Calculations on a 2D sheet of 2H-S2Sn (P-3m1) (1 layer) with HSE06@PBE yield a VBM depth below vacuum of 7.3 eV. In the lab, S2Sn (P-3m1) shows an ionisation energy of 6.54 eV.